{"compound": "a-SiO2 with a surface OH coverage of 4.1 per nm²", "system": "reaction O-H* + Ir(acac)3 → O-Ir(acac)2* + Hacac (Ir(acac)3 = tris(acetylacetonato)iridium) at a full inhibitor layer of (dimethylamino)trimethylsilane (bound by SiMe3(NMe2) + H* → SiC3H9* + C2H7N; 2.8 per nm²), less one molecule per cell,, surface cell area 1.45 nm²", "method": "optB88-vdW//r²SCAN+rVV10", "remark": "not checked against measurements; from a constrained structure, not a true saddle; one patch of a glass that a learned potential made; the slab has a lower form; the top may be a constrained point on the way into the layer", "transition-state energy (relative to the separated reactants) [eV]": 0.80}